1. clean Si(001)-2×1, reaction Si4H10(g) → Si2H5* + Si2H5* (dissociative adsorption; the two halves go to facing atoms of two dimer rows) at whichever two nearby dimer atoms give the lowest path (bare Si and bare Si), 2.36 nm² cell: rev-vdW-DF2//r²SCAN+rVV10 (remark: not checked against measurements; a state with two lone dangling bonds may have a lower, spin-polarized form) reaction energy (from the separated reactants to the product) -2.14 eV
2. hydrogenated amorphous silicon carbonitride (SiCN:H) with 21% H (modelled as Si46N32C26H28), reaction Si-N + NH3 → Si-NH2 + H-N of one molecule with one Si-N bond, at one 1.79 Å bond picked for a low transition state and for a low product, with the attacked Si bonded to 1 H and 3 N, and the leaving N to 3 Si at angles of 89° and 120° to the bond: r²SCAN on r²SCAN+rVV10 geometries (remark: the same calculation in r2SCAN+rVV10 missed its lab check on reaction energies; the glass is a bond-switching model; this glass's gap and easiest reactions may be those of defects; the molecule falls apart with next to no barrier) reaction energy (from the free gas and the empty glass, negative if favourable) -0.89 eV
3. OH-terminated amorphous InGaZnO4 (6.9 OH nm⁻²), reaction Ru(EtCp)2 → Ru(EtCp)* + EtCp* (Ru(EtCp)2 = bis(ethylcyclopentadienyl)ruthenium), surface cell area 1.16 nm²: optB88-vdW//r²SCAN+rVV10 (remark: not checked against measurements; one patch of a glass that a learned potential made; the slab has a lower form) reaction energy (from the separated reactants to the adsorbed products) 0.39 eV
4. Ru(hfac)(CO)* → Ru(CO)* + hfac* on the Ru(0001) surface, hfac: hexafluoroacetylacetonate: RPBE//rev-vdW-DF2 (remark: this method puts whole depositions too far uphill) reaction energy (each species adsorbed separately) 0.14 eV
5. formation of MoCl3* and NH3* from Mo(NH3)Cl3* on the Mo/N-terminated (001) facet of β-phase Mo2N: rev-vdW-DF2 (remark: this method puts whole depositions too far uphill; the program warned about an electronic state) reaction energy (each species adsorbed separately) 0.12 eV
6. a-MoO3 with 4.1 OH/nm² (Mo native oxide model), reaction [C2H3O2]* + Ru(tmm)(CO)3 → [C2H3O2]Ru(tmm)(CO)2* + CO (Ru(tmm)(CO)3 = tricarbonyl(trimethylenemethane)ruthenium) at a full inhibitor layer of acetic acid (bound by AcOH + OH* → C2H3O2* + H2O; 4.1 per nm²), surface cell area 1.46 nm²: r²SCAN+rVV10 (remark: not checked against measurements; a structure isn't fully relaxed; one patch of a glass that a learned potential made; the reference layer relaxed to a lower form) reaction energy (from the separated reactants to the adsorbed products) 0.74 eV, reaction energy (from the separated reactants to the separated products) 0.93 eV
7. surface reaction SiH4(ads) + F(ads) → SiH3(ads) + HF(ads) on Si-terminated hexagonal MoSi2(10-11): r²SCAN+rVV10//rev-vdW-DF2 (remark: not checked against measurements) reaction energy (each species adsorbed separately) 0.39 eV
8. reaction Ir(PF3)* → Ir* + PF3* on Al/Ir-terminated IrAl(110): rev-vdW-DF2 (remark: this method puts whole depositions too far uphill) reaction energy (each species adsorbed separately) 0.05 eV
9. dissociation of adsorbed CHNH into HCN* and H* on Al-terminated RuAl(100): rev-vdW-DF2 (remark: not checked against measurements) reaction energy (each species adsorbed separately) 0.34 eV
10. a-Si3N4 with 4.3 NH2/nm² and 4.3 NH/nm², reaction N-H* + Si2H6 → N-SiH3* + SiH4, surface cell area 1.16 nm²: rev-vdW-DF2//r²SCAN+rVV10 (remark: not checked against measurements; its edge-sharing tetrahedra may be unusually reactive; one patch of a glass that a learned potential made; the slab has a lower form) reaction energy (from the separated reactants to the adsorbed products) -0.91 eV, reaction energy (from the separated reactants to the separated products) -0.69 eV, desorption energy of the gaseous product 0.22 eV
11. dissociation of adsorbed Al(N(CH3)2) into adsorbed Al and adsorbed N(CH3)2 on Al/Sc-terminated Al3Sc(111): RPBE//rev-vdW-DF2 (remark: this method puts whole depositions too far uphill) reaction energy (each species adsorbed separately) 0.49 eV
12. OH-terminated amorphous SiO2 (4.1 OH nm⁻²), reaction [C2H3O2]* + Ru(tmm)(CO)3 → [C2H3O2]Ru(tmm)(CO)2* + CO (Ru(tmm)(CO)3 = tricarbonyl(trimethylenemethane)ruthenium) at a full inhibitor layer of acetic acid (bound by AcOH + OH* → C2H3O2* + H2O; 3.4 per nm²), less one molecule per cell,, surface cell area 1.45 nm²: rev-vdW-DF2//r²SCAN+rVV10 (remark: not checked against measurements; one patch of a glass that a learned potential made; the slab has a lower form) reaction energy (from the separated reactants to the adsorbed products) 0.86 eV, reaction energy (from the separated reactants to the separated products) 1.02 eV
13. cyclo[CH(SiI3)CHCHCHCH]* + * → cyclo[CH(SiI2)CHCHCHCH]* + I* on NiSi(111) (Ni/Si-terminated): optB88-vdW//rev-vdW-DF2 (remark: not checked against measurements) reaction energy (each species adsorbed separately) -1.50 eV
14. amorphous HfO2 with 6.7 OH per nm², reaction O-H* + AlMe3 → O-AlMe2* + CH4 (AlMe3 = trimethylaluminium), 1.19 nm² cell: r²SCAN+rVV10 (remark: not checked against measurements; one patch of a glass that a learned potential made) reaction energy (from the separated reactants to the adsorbed products) -3.44 eV, reaction energy (from the separated reactants to the separated products) -3.23 eV, desorption energy of the gaseous product 0.21 eV
15. amorphous WO3 with an OH density of 4.1 nm⁻², as a model of native W oxide, reaction O-H* + RuCp2 → O-Ru(C5H5)* + CpH (RuCp2 = bis(cyclopentadienyl)ruthenium), surface cell area 1.46 nm²: r²SCAN+rVV10 (remark: not checked against measurements; one patch of a glass that a learned potential made) reaction energy (from the separated reactants to the adsorbed products) -0.11 eV
16. the reaction SiCH3* + H* → CH4* + Si* on Si-terminated ZrSi2(021) (axes c < a < b): r²SCAN+rVV10//rev-vdW-DF2 (remark: not checked against measurements) reaction energy (each species adsorbed separately) 0.73 eV
17. surface reaction MoBr4_ads → MoBr3_ads + Br_ads on Mo(110) with 5.3 × 10¹⁴ cm⁻² of preadsorbed I, supercell area of 1.12 nm²: rev-vdW-DF2 (remark: this method puts whole depositions too far uphill; the layer rearranges into a higher form than its reference, and a lower one may exist) reaction energy (each species adsorbed separately) -0.75 eV
18. decomposition of adsorbed cyclo[CH(SiCl2)CHCHCHCH] to surface-bound cyclopentadienyl and SiCl2 on the silicon-terminated (021) face of C49-TiSi2 (lattice constants a < c < b): rev-vdW-DF2 (remark: not checked against measurements) reaction energy (each species adsorbed separately) 0.05 eV
19. breakup of surface-bound TaNBr into surface-bound TaBr and N fragments on (10-11)-oriented, N-terminated epsilon-phase TaN: r²SCAN+rVV10//rev-vdW-DF2 (remark: this method puts whole depositions too far uphill) reaction energy (each species adsorbed separately) 1.03 eV
20. hydroxylated monoclinic ZrO2(-111), with 4.5 bridging OH per nm², reaction [C2H5O]* + MoO2Cl2 → Cl* + [C2H5O]MoO2Cl at a full inhibitor layer of ethanol (bound by EtOH + OH* → C2H5O* + H2O; 4.5 per nm²), less one molecule per cell,, 1.33 nm² cell: rev-vdW-DF2//r²SCAN+rVV10 (remark: not checked against measurements) reaction energy (from the separated reactants to the separated products) -0.24 eV
21. NiO(Me-amd)* → Ni(Me-amd)* + O* on Ni(111), Me-amd: N,N'-dimethylacetamidinate: rev-vdW-DF2 (remark: this method puts whole depositions too far uphill) reaction energy (each species adsorbed separately) 0.26 eV
22. splitting of CH3C(C)(CH2)NH2* into co-products CH3C(C)NH2* and CH2* on the (0001) face of cobalt: RPBE//rev-vdW-DF2 (remark: not checked against measurements) reaction energy (each species adsorbed separately) -0.13 eV
23. CCHCHCHC* dissociation into CHCHCHC* and C* on Ir(111): r²SCAN+rVV10//rev-vdW-DF2 (remark: not checked against measurements) reaction energy (each species adsorbed separately) 0.45 eV
24. reaction Pt(CH3)(cod)* → Pt(cod)* + CH3* on Si-terminated PtSi(011) (axes b < a < c), cod: 1,5-cyclooctadiene: optB88-vdW//rev-vdW-DF2 (remark: this method puts whole depositions too far uphill) reaction energy (each species adsorbed separately) -1.31 eV